{"formula": "tetragonal GdLiOSe", "sg": "P4/nmm", "xc": "DFT-r2SCAN", "shear modulus μ [GPa]": 40, "Young's modulus E [GPa]": 102}
{"formula": "B2 InPd", "case": "(111) facet", "xc": "DFT-r2SCAN", "vacuum work function [eV]": 4.4}